{"formula": "Si(100)-(2×1) with Cl-Si-Si-Cl surface dimers (one Cl per dimer atom)", "case": "reaction Ru(tmm)(CO)3 → Ru(tmm)(CO)2* + CO (Ru(tmm)(CO)3 = tricarbonyl(trimethylenemethane)ruthenium), A = 1.18 nm² per cell", "xc": "r2SCAN+rVV10", "r(Ru–Cl) for the bond formed, product structure [Å]": 2.55}